Calculated properties

PBEsol run on Li₂AuTl [F4̄3m, No. 216], at the r2SCAN equilibrium geometry (remark: the lattice has imaginary phonons at 295 K in one or more functionals) finished: Sharvin conductance per unit area through the (001) plane = 0.708 ×10¹⁵ S/m², Sharvin conductance per unit area through the (110) plane = 0.697 ×10¹⁵ S/m², Sharvin conductance per unit area through the (111) plane = 0.711 ×10¹⁵ S/m²
optB88-vdW on rev-vdW-DF2 geometries run on clean Co(0001) single-crystal surface, ordered monolayer of the phosphonic acid C11H25O4P (R-PO(OH)2 → RPO3H* + ½ H2, R = 11-hydroxyundecyl), areal density 3.17 nm⁻², 1-molecule supercell (remark: not checked against measurements) finished: energy of reaction per attached molecule starting from the unfunctionalised substrate and the gas (negative if downhill) = -3.07 eV
PBEsol on r2SCAN geometries run on ZrB₂ [P6/mmm, No. 191], neutral Zr monovacancy (VZr), chemical potentials bounded by the elemental phases or spontaneous vacancy formation, competing compounds not considered (remark: not checked against measurements; may not be converged with the cell's size) finished: formation energy under Zr-rich conditions = 5.71 eV, formation energy under B-rich conditions = 2.47 eV
r2SCAN run on diamond-cubic Ge [Fd-3m], Cr migration by the interstitial mechanism, path: the lowest for long-range travel, charge +1 (remark: this method missed its lab check) finished: activation energy for migration under hydrostatic strain, volume change -1.5% = 0.427 eV, activation energy for migration under hydrostatic strain, volume change +1.5% = 0.353 eV, lowest migration barrier over all orientations under -2% biaxial strain in the (001) plane = 0.458 eV, lowest migration barrier over all orientations under +2% biaxial strain in the (001) plane = 0.329 eV, migration energy at -1% strain under uniaxial stress along [110], most favorable orientation = 0.396 eV, migration energy at +1% strain under uniaxial stress along [110], most favorable orientation = 0.366 eV
RPBE//r2SCAN+rVV10 run on H/Si(110) surface, H-covered everywhere but the reaction site, reaction SnH3* → SnH* + H2(g) (elimination from an adsorbed fragment; the group's H leaves with one of its own H atoms) at two bonded surface atoms (Si-SnH3 and Si-H), 1.25 nm² supercell (remark: not checked against measurements; a higher saddle may lie on the way; the surface rearranged as it relaxed) finished: activation energy = 1.22 eV, reverse activation barrier measured from the adsorbed final state = 0.92 eV
r2SCAN run on a-InZnO (In:Zn = 1:3), Zn atom (bonded to 4 O; 2.85 Å from the defect) at interstitial H (charge -1; as H on metal; nearest metals Zn at 1.6 Å, Zn at 1.9 Å, In at 2.7 Å, Zn at 2.9 Å and Zn at 2.9 Å) (remark: such values missed their lab check; a learned potential made the glass; usually not the lowest form at this charge; includes a lasting rearrangement of the glass) finished: ⁶⁷Zn C_Q = 24.7 MHz, asymmetry η_Q of the quadrupole coupling tensor = 0.46
ωB97X-D3(BJ) run on gaseous AlH2(SiMe3), name: dihydrido(trimethylsilyl)aluminium finished: vibrational zero-point energy = 3.397 eV
optB88-vdW//rev-vdW-DF2 run on reaction 5 TaF5(g) + 7/2 H2(g) + 6 NH3(g) → Ta5N6(s) + 25 HF(g) (remark: this method missed its lab check, putting depositions too far uphill) finished: reaction energy (electronic) = 19.00 eV, thermodynamic driving force as ΔG of reaction at 200 °C, each gas at 1 bar = 12.78 eV, thermodynamic driving force as ΔG of reaction at 300 °C, each gas at 1 bar = 11.54 eV, thermodynamic driving force as ΔG of reaction at 400 °C, each gas at 1 bar = 10.28 eV
scalar-relativistic LDA run on isolated Be⁰–I⁰ atom pair, b = 0 trajectory on the lowest electronic state found, as a function of relative translational energy (remark: not checked against measurements) finished: closest-approach distance at 1000 eV = 0.3775 Å, closest-approach distance at 3000 eV = 0.2349 Å
LAK on r2SCAN geometries run on amorphous Ga-Zn oxide (Ga:Zn = 5:1), H atom (of a hydroxyl; nearest O at 0.969 and 2.11 Å; its O has Zn at 1.98 Å (which has 5 O), Ga at 2.11 Å (5 O), Ga at 2.18 Å (5 O)) at interstitial H (charge +1; as a hydroxyl; nearest metals Ga at 2.4 Å, Zn at 2.4 Å, Ga at 2.6 Å, Ga at 3.1 Å and Ga at 3.2 Å) (remark: such values missed their lab check, which had only other elements; a learned potential made the glass) finished: ²H quadrupole coupling constant C_Q = 0.287 MHz, asymmetry η_Q of the quadrupole coupling tensor = 0.04
optB88-vdW//rev-vdW-DF2 run on Al(CH₃)₂I* dissociation into Al(CH₃)I* and CH₃* on Mo(111) (remark: the same calculation in rev-vdW-DF2 missed its lab check) finished: forward activation barrier from the adsorbed reactant = 0.52 eV, TS energy vs. gas-phase reactant = -2.87 eV
r2SCAN run on amorphous phase of In-Ga-Zn-O with 4:2:3 cation stoichiometry, O atom (bonded to 2 In and 1 Ga; 3.84 Å from the defect) at interstitial H (charge -1; as a hydroxyl; nearest metals Zn at 2.7 Å, Ga at 2.7 Å, Zn at 2.7 Å, In at 2.8 Å and In at 3.0 Å) (remark: not checked against measurements; a learned potential made the glass; metals trap two of the electrons, and in HSE06 such forms are almost never as stable as charge +1; includes a lasting rearrangement of the glass; without the cell's charged background, about 0.2 eV higher per unit of positive charge; with the core hole its sign may differ) finished: O 1s binding energy shift in the initial-state approximation, relative to the O mean in the pristine film = 0.12 eV, defect-induced initial-state shift in the O 1s binding energy of the same atom = -0.06 eV